First-principles data

Compound; Symmetry; Theory; Result
rhombohedral Ca2CoWO6; R3; r2SCAN+U; "Neel temperature 20 K; mean field temperature 25 K; Curie Weiss temperature -29 K; magnon bandwidth 4.7 meV; fastest magnon speed 3.2 km/s"
tetragonal RbNa2AsS4; I-42m; r2SCAN+rVV10; "shear modulus 9.8 GPa; Young's modulus 26.1 GPa; Poisson ratio 0.33; density 2.64 g/cm³; hydrostatic bulk modulus 24.1 GPa; universal anisotropy index 1.2"
orthorhombic Ti3NbRh4; Pmma; r2SCAN; "permittivity at 633 nm (ε1) -2.1; permittivity at 633 nm (ε2) 24"
orthorhombic ordered K0.5Li0.5CeSe2; Cmcm; r2SCAN+rVV10; band centre from the valence band top (filled shells, Se 4p) -2.68 eV
SrNiBi2; P4/nmm; r2SCAN+rVV10; "colour CIELAB (L*) 76; colour CIELAB (a*) 9; colour CIELAB (b*) 8; colour CIELAB (C*) 12"
monoclinic Y3Zn2Ga4; C2/m; r2SCAN; "electrons per atom (filled shells, Ga 4p) 2.6; band centre from the Fermi level (filled shells, Ga 4p) -2.53 eV"
tetragonal Cs2RbTl2Br7; I4/mmm; HSE06; computed band gap 0.00 eV
orthorhombic Y3BiSe; Pnma; r2SCAN+rVV10; "electrons per atom (filled shells, Y 4d) 2.2; band centre from the Fermi level (filled shells, Y 4d) -2.13 eV; electrons per atom (filled shells, Bi 6s) 1.6; band centre from the Fermi level (filled shells, Bi 6s) -11.34 eV; electrons per atom (filled shells, Bi 6p) 3.8; band centre from the Fermi level (filled shells, Bi 6p) -2.97 eV"
tetragonal Sr2CoN; P4/mmm; r2SCAN+rVV10; resistivity times mean free path along worst axis 48.7 ×10⁻¹⁶ Ω m²
ScHfPd2; P4/mmm; r2SCAN; "mean Bader basin volume (Sc) 10.8 Å³; mean Bader basin volume (Hf) 14.5 Å³; mean Bader basin volume (Pd) 23.4 Å³"
monoclinic BaAgAsSe3; C2/m; r2SCAN+rVV10 shifted to the HSE06 gap; "computed onset above band gap 0.52 eV; onset of direct absorption at 10 per μm 2.50 eV; direct absorption at 589 nm 5.0 per μm; efficiency of an ideal solar cell 0.5 μm thick by direct absorption 20.0 %"
tetragonal Ca2AgAl7; P4mm; r2SCAN; "interband ε2 (3 eV) 21; interband ε2 (5 eV) 3.8"